Calculations on the (1 1 0) face of orthorhombic V3C (Cmcm) (d_slab = 8.4 Å) with r2SCAN+rVV10 yield a density of states within about 0.2 eV of the Fermi level of 0.651 states/eV per atom.
Calculations on a (110) slab of Au4PdCa5 (thickness ~8 Å, Li replacing the outermost Au atoms) with HSE06 yield a density of states within about 0.2 eV of the Fermi level of 0.574 states/eV per atom.
Calculations on the (1 0 0) face of YbLaO3 perovskite (d_slab = 9.0 Å) with r2SCAN (remark: 4f levels left out) yield a density of states within about 0.2 eV of the Fermi level of 1.722 states/eV per atom.
Calculations on a (110) slab of InNiPtHf (thickness ~9 Å, Cd replacing the outermost In atoms) with optB88-vdW yield a density of states within about 0.2 eV of the Fermi level of 0.567 states/eV per atom.
Calculations on the (10-10) face of trigonal Ag3Pd2Mg4 (P-3m1) (d_slab = 11.7 Å) with r2SCAN+D3(BJ)-ATM yield a density of states within about 0.2 eV of the Fermi level of 0.368 states/eV per atom.
With PBEsol, we obtain for the (1 1 0) face of cubic GaCoRuGe (F-43m) (d_slab = 4.2 Å) a density of states within about 0.2 eV of the Fermi level of 1.265 states/eV per atom, a spin polarisation near the Fermi level of -54.13 % and a largest spin moment on one atom of 0.831 μB.
Calculations on hexagonal GaIrFe (P-62m) with PBEsol yield a density of states within about 0.2 eV of the Fermi level of 0.583 states/eV per atom, a spin polarisation near the Fermi level of -21.00 %, a shear modulus (Hill average) of 67.81 GPa, a Young's modulus (Hill average) of 182.9 GPa, an elastic constant C11 of 337.4 GPa and an elastic constant C12 of 212.8 GPa.
With LDA, we obtain for rhombohedral Sn2Te3 (R-3m) a density of states within about 0.2 eV of the Fermi level of 0.537 states/eV per atom.
With HISS, we obtain for Ca2Pd3Sb2 (C2/m) a density of states within about 0.2 eV of the Fermi level of 0.313 states/eV per atom.
With LDA, we obtain for the (0 0 1) face of orthorhombic RhIr2 (Immm) (d_slab = 8.1 Å) a density of states within about 0.2 eV of the Fermi level of 1.383 states/eV per atom.
With TASK, we obtain for a freestanding sheet of monoclinic W2NbS3Te3 (Cm) (3L) a density of states within about 0.2 eV of the Fermi level of 0.368 states/eV per atom.
With PBEsol, we obtain for the (0 0 1) face of tetragonal CoRh8 (I4/mmm) (d_slab = 5.6 Å) (remark: not the ground state; doubtful) a density of states within about 0.2 eV of the Fermi level of 1.593 states/eV per atom.
With PBEsol, we obtain for the (1 0 0) face of orthorhombic NiZrHf2 (Pnma) (d_slab = 8.8 Å) a density of states within about 0.2 eV of the Fermi level of 1.062 states/eV per atom.
Calculations on hexagonal Ag6LaBa2 (P6/mmm) with AM05 yield a density of states within about 0.2 eV of the Fermi level of 0.606 states/eV per atom.
With r2SCAN, we obtain for the (1 1 0) face of tetragonal In4MgSr5 (P4/mmm) (d_slab = 11.4 Å) (remark: doubtful) a density of states within about 0.2 eV of the Fermi level of 0.622 states/eV per atom.
With HSE12s+SOC, we obtain for tetragonal NbY4N5 (I4) a density of states within about 0.2 eV of the Fermi level of 0.243 states/eV per atom.
Calculations on the (110) surface of CaZrIr2 (P4/mmm) (11.4 Å film) with HSE06 yield a density of states within about 0.2 eV of the Fermi level of 0.604 states/eV per atom.
With HSE06, we obtain for cubic BiPdCa (F-43m) a density of states within about 0.2 eV of the Fermi level of 0.575 states/eV per atom and a mean Fermi velocity of 6.001 10⁵ m/s.
With r2SCAN, we obtain for trigonal Ni2PtCoSi5 (P3m1) a density of states within about 0.2 eV of the Fermi level of 0.362 states/eV per atom.
Calculations on the (110) surface of RhCu4Al5 (P4/m) (9.3 Å film) with vdW-DF-C09 yield a density of states within about 0.2 eV of the Fermi level of 0.326 states/eV per atom.
With HSE06, we obtain for the (1 0 0) face of tetragonal CuPd2Ta (I4/mmm) (d_slab = 5.8 Å) a density of states within about 0.2 eV of the Fermi level of 0.648 states/eV per atom.
With HSEsol, we obtain for the (10-10) face of hexagonal GaPdMg (P-62m) (d_slab = 8.5 Å) a density of states within about 0.2 eV of the Fermi level of 0.293 states/eV per atom.
Calculations on the (10-10) face of trigonal Ag2PtMg6 (P-3m1) (d_slab = 4.1 Å) with MS-PBEl (remark: doubtful) yield a density of states within about 0.2 eV of the Fermi level of 0.368 states/eV per atom.
Calculations on the (11-20) face of trigonal InBaGe (P3m1) (d_slab = 9.1 Å) with mBEEF yield a density of states within about 0.2 eV of the Fermi level of 0.594 states/eV per atom.